DFT results

When GaAl₂PAs₂ (I4̄m2, no. 119) is calculated with r²SCAN (remark: doubtful), the CBM effective mass is 0.34 m0.